According to self-consistent phonons (a learned potential corrected by r2SCAN, on DFT's structure as the potential relaxed it when warm), SnZnRb2 (Cmcm, no. 63) has an equilibrium volume at 300 K (SCPH, r2SCAN-corrected MLIP) of 40.73 Å^3/atom and an anharmonicity score σ^A at 300 K from SCPH using an r2SCAN-corrected MLIP of 0.28.